Calculated properties

With r²SCAN+rVV10, we obtain for Ca and Nb co-doped wurtzite GaN (33.3% and 16.7% of cation sites, respectively) (zero stress, single Ga24Ca16Nb8N48 SQS, lowest-energy unconstrained switching path found, 48 f.u. reversed) a V/N_cation at the transition state of 28.20 Å3, a c/a (TS) of 1.551 and a computed electronic band gap (at the transition state) of 1.4 eV. With r²SCAN+rVV10, we obtain for wurtzite-type GaN substituted with magnesium on 18.8% of the cation sites and compensating nitrogen vacancies on 6.25% of the nitrogen sites (zero stress, single Ga39Mg9N45 SQS, lowest-energy unconstrained switching path found, 48 f.u. reversed) a V/N_cation at the transition state of 24.27 Å3, a c/a (TS) of 1.644 and a computed electronic band gap (at the transition state) of 0.8 eV. With r²SCAN+rVV10, we obtain for non-polar orthorhombic (Pbcn) HfO2 with Y on 6.25% of the cation sites and compensating vacancies on 1.56% of the O sites, with the dopants filling adjacent cation planes in turn, normal to the polar phase's c axis (no external stress, supercell composition Hf30Y2O63) a V per cation of 36.38 Å3. Calculations on layered hexagonal GaN alloyed with Ca and Ge (4.17% and 4.17% of the cation sublattice, respectively), flat layers imposed (zero stress, one Ga44Ca2Ge2N48 special quasirandom structure (SQS)) with r²SCAN+rVV10 yield a V per cation of 22.47 Å3 and a c-to-a ratio of 1.403.